Compound  Space group  System  Functional  Remark  Result
orthorhombic Ba2Sr2PBr5  Immm  -  DFT-PBEsol  doubtful: two programs disagree under PBEsol  mean atomic volume 35.0 Å³/atom
cubic BaSi2  -  arsenic atom occupying a silicon lattice site (As_Si), 1 in 16  HSEsol  doubtful  total magnetic moment per cell 0.500 μ_B; largest atomic spin magnetic moment 0.026 μ_B